DFT results

* ordered Sn₀.₆₂₅Si₀.₃₇₅ (No. 215): PBE bulk modulus 48 GPa
* Ga₈P₃NAs₄ (No. 160): GFN1-xTB (tight binding) bulk modulus 64 GPa
* Fe3Sb (Pm-3m): PET-OMat-S (machine-learned potential) bulk modulus 95 GPa
* WMoCo2 (Cmmm): PET-OMat-S (machine-learned potential) bulk modulus 254 GPa
* MoCoSi (No. 216): PBEsol bulk modulus 223 GPa
* ordered AlAs₀.₇₅Sb₀.₂₅ (No. 25): PBE bulk modulus 61 GPa
* D022 TiAl₃: PET-MAD-S 1.6 (machine-learned potential) bulk modulus 98 GPa [measured: bulk modulus 105.6 GPa (tI8, polycrystal, average of single-crystal constants)]
* CsCl-type RuSi (No. 221): PBEsol bulk modulus 278 GPa